formula & method & result \\
\hline
CdF2(111)/Cu(001) interface & r2SCAN+rVV10 with HSE06 band edges & n-type Schottky barrier 0.412 eV \\
P-3m1 SiTe2(0001)/P-4m2 AlGaAs2(112) [zincblende (110)] stack & r2SCAN+rVV10 & shortest interatomic distance across the interface 2.61 Å; interfacial dipole shift 0.260 eV \\